{"compound": "monoclinic TaAu5", "space_group": "C2/m", "system": "(001) plane strained biaxially by +3%", "method": "r2SCAN meta-GGA", "lowest optical phonon at the zone centre (negative if imaginary) [cm⁻¹]": 35.23}
{"compound": "triclinic C2BrNO", "space_group": "P-1", "system": "under 3 GPa pressure", "method": "HSE06+D3", "lowest optical phonon at the zone centre (negative if imaginary) [cm⁻¹]": 49.70}
{"compound": "tetragonal Pb3Sn2SeTe4", "space_group": "I4mm", "method": "r2SCAN meta-GGA", "lowest optical phonon at the zone centre (negative if imaginary) [cm⁻¹]": -41.52}
{"compound": "orthorhombic Si2Te", "space_group": "Cmcm", "system": "under 8 GPa pressure", "method": "r²SCAN+rVV10", "lowest optical phonon at the zone centre (negative if imaginary) [cm⁻¹]": 14.57}